Mo<sub>0.25</sub>W<sub>0.75</sub>S<sub>2</sub>/PtSSe van der Waals heterostructure
functional: r2SCAN+rVV10 with HSE06 band edges
remark: this method failed a lab check: barrier for holes
barrier height for holes going from PtSSe to Mo<sub>0.25</sub>W<sub>0.75</sub>S<sub>2</sub>: -0.080 eV

Mo<sub>0.75</sub>W<sub>0.25</sub>Te<sub>2</sub>/ZrSeS van der Waals heterostructure
functional: r2SCAN+rVV10 with HSE06 band edges
remark: unreliable, as it has next to no gap; this method failed a lab check: barrier for holes
barrier height for holes going from ZrSeS to Mo<sub>0.75</sub>W<sub>0.25</sub>Te<sub>2</sub>: -1.118 eV

GeI<sub>2</sub>/GaS van der Waals heterostructure
functional: r2SCAN+rVV10 with HSE06 band edges
remark: this method failed a lab check: barrier for holes
barrier height for holes going from GaS to GeI<sub>2</sub>: -0.557 eV

PtSeTe/PtSSe van der Waals heterostructure
functional: r2SCAN+rVV10 with HSE06 band edges
remark: this method failed a lab check: barrier for holes
barrier height for holes going from PtSSe to PtSeTe: -1.060 eV

Mo0.5W0.5Te2 on InSe
functional: r2SCAN+rVV10 with HSE06 band edges
remark: this method failed a lab check: barrier for holes
barrier height for holes going from InSe to Mo<sub>0.5</sub>W<sub>0.5</sub>Te<sub>2</sub>: -1.492 eV

SnSe on PtSe2
functional: r2SCAN+rVV10 with HSE06 band edges
remark: this method failed a lab check: barrier for holes
barrier height for holes going from PtSe<sub>2</sub> to SnSe: -0.873 eV

WSi<sub>2</sub>N<sub>4</sub>/GaSe van der Waals heterostructure
functional: r2SCAN+rVV10 with HSE06 band edges
remark: this method failed a lab check: barrier for holes
barrier height for holes going from GaSe to WSi<sub>2</sub>N<sub>4</sub>: -0.625 eV

InSe on SiH
functional: r2SCAN+rVV10 with HSE06 band edges
remark: this method failed a lab check: barrier for holes
barrier height for holes going from SiH to InSe: 0.909 eV

PtSeTe on Mo0.5W0.5S2
functional: r2SCAN+rVV10 with HSE06 band edges
remark: this method failed a lab check: barrier for holes
barrier height for holes going from Mo<sub>0.5</sub>W<sub>0.5</sub>S<sub>2</sub> to PtSeTe: -1.149 eV

HfS<sub>2</sub>/MoSSe van der Waals heterostructure
functional: r2SCAN+rVV10 with HSE06 band edges
remark: this method failed a lab check: barrier for holes
barrier height for holes going from MoSSe to HfS<sub>2</sub>: 1.262 eV

SiH/HfNCl van der Waals heterostructure
functional: r2SCAN+rVV10 with HSE06 band edges
remark: this method failed a lab check: barrier for holes
barrier height for holes going from HfNCl to SiH: -1.908 eV

MoTeS/MoSSe van der Waals heterostructure
functional: r2SCAN+rVV10 with HSE06 band edges
remark: this method failed a lab check: barrier for holes
barrier height for holes going from MoSSe to MoTeS: 0.590 eV

In2Se3-tet/HfS<sub>3</sub> van der Waals heterostructure
functional: r2SCAN+rVV10 with HSE06 band edges
remark: this method failed a lab check: barrier for holes
barrier height for holes going from HfS<sub>3</sub> to In<sub>2</sub>Se<sub>3</sub>-tet: -1.060 eV

PtTeSe/WTeS van der Waals heterostructure
functional: r2SCAN+rVV10 with HSE06 band edges
remark: this method failed a lab check: barrier for holes
barrier height for holes going from WTeS to PtTeSe: -0.368 eV

GaS/ZrSSe van der Waals heterostructure
functional: r2SCAN+rVV10 with HSE06 band edges
remark: this method failed a lab check: barrier for holes
barrier height for holes going from ZrSSe to GaS: 0.515 eV

HfSe<sub>3</sub>/CdI<sub>2</sub> van der Waals heterostructure
functional: r2SCAN+rVV10 with HSE06 band edges
remark: this method failed a lab check: barrier for holes
barrier height for holes going from CdI<sub>2</sub> to HfSe<sub>3</sub>: -0.974 eV